Task: estimate the r²SCAN+rVV10 result for the polar Pca2₁ phase of Hf$_{0.5}$Zr$_{0.5}$O$_2$ with 6.25 cat.% Al and 3.12 cat.% W (zero stress, single Zr$_{15}$Hf$_{14}$Al$_2$WO$_{64}$ SQS, homogeneous polarization switching via the tetragonal phase) (remark: the tetragonal structure is distorted).
Answer: mean displacement of the anion sublattice relative to the cation sublattice 0.508 Å and mean effective charge of an anion over its switching displacement -1.95 e

Q: What does r²SCAN+rVV10 give for calcium- and zirconium-codoped wurtzite GaN, with 8.33% and 8.33% of cation sites occupied, respectively ((0001) layer under equibiaxial strain of +2%, one Ga$_{40}$Ca$_4$Zr$_4$N$_{48}$ special quasi-random cell, domain-wall-free polarity inversion through the h-BN-like layered structure)?
A: The mean displacement of the anion sublattice relative to the cation sublattice is 1.145 Å and the mean effective charge of an anion over its switching displacement is -3.08 e.

Q: What does r²SCAN+rVV10 give for zinc- and hafnium-codoped wurtzite AlN, with 16.7% and 16.7% of cation sites occupied, respectively ((0001) layer under equibiaxial strain of -3%, one Al$_{32}$Zn$_8$Hf$_8$N$_{48}$ special quasi-random cell, domain-wall-free polarity inversion through the h-BN-like layered structure)?
A: The mean displacement of the anion sublattice relative to the cation sublattice is 1.297 Å and the mean effective charge of an anion over its switching displacement is -2.89 e.

Q: What does r²SCAN+rVV10 give for Al$_{0.67}$Sc$_{0.33}$N (wurtzite, anion-site occupancy: C 2.08%, O 2.08%) (zero external stress, single Al$_{32}$Sc$_{16}$CN$_{46}$O SQS cell, concerted ferroelectric switching via layered hexagonal geometry)?
A: The mean displacement of the anion sublattice relative to the cation sublattice is 1.021 Å and the mean effective charge of an anion over its switching displacement is -3.02 e.

Q: What does r²SCAN+rVV10 give for the polar Pca2₁ phase of ZrO$_2$ with 6.25 cat.% Ge and 6.25 cat.% Ti (σ = 0, Zr$_{28}$Ge$_2$Ti$_2$O$_{64}$ SQS (one configuration), homogeneous P reversal through Pbcm, O anions traversing the metal planes) (remark: the polar phase is strongly distorted)?
A: The mean displacement of the anion sublattice relative to the cation sublattice is 0.909 Å and the mean effective charge of an anion over its switching displacement is -2.03 e.

Q: What does r²SCAN+rVV10 give for polar orthorhombic (Pca21) Hf0.75Zr0.25O2 with Ti on 6.25% of the cation sites (stress-free, one quasi-random Hf23Zr7Ti2O64 cell, uniform polarization reversal with the polar and spacer layers swapping roles)?
A: The mean displacement of the anion sublattice relative to the cation sublattice is 0.567 Å and the mean effective charge of an anion over its switching displacement is -1.96 e.